Computed values

We ran PBEsol on rhombohedral GeSiC2(11-20) (R3m, No. 160) (H-passivated thin film, t = 6.3 Å) and found that its distance between the film's outermost nuclei other than H is 4.806 Å and its shortest distance between two atoms other than H is 1.870 Å.
We ran PBE on trigonal Ga3Al3PAs5 (P3m1, No. 156) and found that its lattice constant a is 4.020 Å and its lattice constant c is 19.86 Å.
When neutral V_Zn (site 1 of 6) in monoclinic Zn2SeTe (Pm, No. 6) (periodic cell with 24 atoms) is calculated with PBEsol, the mean outward shift of the defect site's first shell of neighbours is -0.153 Å and the largest shift of a host atom is 0.238 Å.
We ran PBEsol on V substituting for Ti (site 1 of 3) in Ti3HfCN3 (R3m) (under +4.5% of biaxial strain in the (0001) plane, 1 in 12) and found that its substitution energy is 1.67 eV.
When Bi_Mo in triclinic WMoSe4 (P-1, No. 2) (1 of 4 replaced) is calculated with r2SCAN+rVV10 (remark: doubtful: it includes the strain energy of another functional's geometry), the substitution energy is 5.48 eV.
We ran r2SCAN on pyrite-type NiP2(001) (5.4 Å thin film) and found that its ionization potential is 5.11 eV.
Experimentally, AlN (P63mc) has an ionisation energy of 9.5 eV (air-exposed epitaxial film, unchanged after sputter and anneal, synchrotron ARUPS). When wurtzite AlN(10-10) (13.5 Å thin film) is calculated with HSE06+D3(BJ), the ionization potential is 6.50 eV.
When orthorhombic Pb2SeTe(010) (Pmc2_1, No. 26) (15.0 Å thin film) is calculated with PBE, the electron affinity is 3.16 eV.
We ran PET-MAD-S 1.6 (machine-learned potential) on rhombohedral TiNbRu4Al2(10-10) (R-3m, No. 166) (5.0 Å thin film) and found that its surface energy is 3.06 J/m2.
When a neutral Li interstitial in rutile SnO2 (P42/mnm) (24-atom cell, O-rich) is calculated with PW91, the formation energy is -1.80 eV.
In experiments on bulk Nb3S4 (P63/m), the band gap is 0 eV (a metal, no gap). When hexagonal Nb3S4(0001) (P6_3/m, No. 176) (5.0 Å thin film) is calculated with r2SCAN+SOC, the calculated band gap is 0.00 eV.
We ran r2SCAN on tetragonal MgCdSi2As4 (I-4, No. 82) and found that its formation energy is -0.32 eV/atom.
We ran PBEsol on Zr_Hf in orthorhombic HfTiGe2 (Amm2, No. 38) (12.5% Zr doping) and found that its lattice constant a is 7.480 Å, its lattice constant b is 3.805 Å, its lattice constant c is 4.775 Å, its mean distance from the doped site to its 12 nearest neighbours is 2.964 Å and its change in volume per atom is 0.095 %.
When hexagonal AlCu(11-20) (P-6m2, No. 187) (13.8 Å thin film) is calculated with PBEsol, the density of states within about 0.2 eV of the Fermi level is 0.252 states/eV per atom.
When orthorhombic Co4HfZrSiGe3 (Amm2, No. 38) is calculated with LDA, the volume is 13.6 Å³/atom.
We ran LDA on rhombohedral InGaZnO4(11-20) (R3m, No. 160) (8.4 Å thin film) and found that its ionization potential is 6.47 eV.
We ran PET-OMat-S (machine-learned potential) on the (110) surface of Mn2GaAl (Pmmm) (8.7 Å film) and found that its surface energy is 1.41 J/m2.
When Pb_In in wurtzite InN (P6_3mc, No. 186) (25% Pb doping) is calculated with HSE06 (remark: doubtful), the net spin moment of the cell is 0.120 μB and the largest spin moment on one atom is 0.042 μB.
We ran PBE on the (001) surface of Pt2Mo-type VNi2 (Immm) (11.3 Å film) (remark: doubtful: it includes the strain energy of another functional's geometry) and found that its surface energy is 2.63 J/m2.
Measurements on Si0.5Ge0.5 (alloy, amorphous) find an optical gap of 1.43 eV (film, hydrogenated a-Si,Ge:H, about 50 at.% Ge, magnetron sputtered, Tauc plot). When hexagonal SiGe(10-10) (P6_3mc, No. 186) (H-passivated thin film, t = 6.8 Å) is calculated with PBEsol, the calculated band gap is 0.92 eV.
We ran SCAN on hexagonal SiSn(0001) (P-6m2, No. 187) (H-passivated thin film, t = 7.0 Å) and found that its calculated band gap is 0.71 eV.
When trigonal EuSnN2 (P3m1, No. 156) is calculated with PET-OMat-S (machine-learned potential), the elastic constant C44 is 16.85 GPa, the Poisson's ratio (Hill average) is 0.395, the longitudinal speed of sound in a polycrystal is 4.013 km/s, the transverse speed of sound in a polycrystal is 1.671 km/s and the elastic Debye temperature is 212.9 K.
We ran PBE+D3(BJ) on a sheet of ZrTiSe4 (P2/m) (2 layers) and found that its cleavage energy is 0.53 J/m2.
We ran r2SCAN on neutral Nb_Te (next to 2 Nb and 1 W) in a sheet of WNbTe4 (periodic cell with 36 atoms) (remark: doubtful) and found that its work function is 5.07 eV.